GeSe2 glass, one CO2 molecule, single-cell bottleneck, center-to-nearest-atom distance 2.42 Å in the pristine glass, closest approach 2.83 Å between O and Se, evaluated at the transition state | r2SCAN+rVV10 (remark: a learned potential made the glass) | Bader charge of the molecule: -0.11 e | longest bond length in the molecule: 1.169 Å | largest displacement of an atom of the glass: 1.07 Å | strain energy of the glass: 0.71 eV